At the optPBE-vdW level, a neutral Ti monovacancy in Ti-Ta-Al compound Ti2TaAl3 in Cmmm (36-atom cell, chemical potentials of the pure elements) (remark: doubtful: it includes the strain energy of another functional's geometry) shows a defect formation energy of 2.0 eV.